DFT results

Crystal	Symmetry	Theory	Remark	Energy of mixing ΔE_mix (reference states: CaMg₂CdSe₄ and CaMg₂CdTe₄, both in space group I4/mmm) [meV atom⁻¹]
orthorhombic CaMg₂CdTe₃Se	Immm, no. 71	r2SCANh	doubtful: the cell and its end members may not have kept one structure	10.56
tetragonal CaMg₂CdTe₂Se₂	I4/mmm, no. 139	HSE06	doubtful: the cell and its end members may not have kept one structure	24.77
orthorhombic CaMg₂CdTeSe₃	Immm, no. 71	rMS-RPBEl	doubtful: the cell and its end members may not have kept one structure	32.93